| crystal | case | functional | average P–Ga bond length over 5 bonds to the defect P [Å] |
|---|---|---|---|
| Ga1 N1 | Ga_i-P_N complex, defect charge +1, C1 point symmetry | RPBE at r2SCAN's lattice | 2.281 |